Simulation summary

Within r²SCAN, rhombohedral F2La2OSe(0001) in R-3m is found to have an E_surf of 0.66 J/m2.
tetragonal C4NbTi4(001) in I4/m was studied in r²SCAN, where its E_surf equals 1.85 J/m2.
triclinic Al8In3LaSb12(100) in P1 was studied in r²SCAN, where its E_surf equals 0.59 J/m2.
cubic Mo24PtW7(331) in Fm-3m was studied in r²SCAN, where its E_surf equals 3.24 J/m2.
orthorhombic SiY2(100) in Pnma was studied in r²SCAN, where its E_surf equals 1.07 J/m2.
cubic AcGaO3(211) in Pm-3m was studied in r²SCAN, where its E_surf equals 1.39 J/m2.
The (011) surface of Li3WO4 in P2/c was studied in r²SCAN, where its E_surf equals 0.86 J/m2.
hexagonal AuPbSm(11-24) in P63/mmc was studied in r²SCAN (remark: perhaps lowered by a distortion), where its E_surf equals 0.71 J/m2.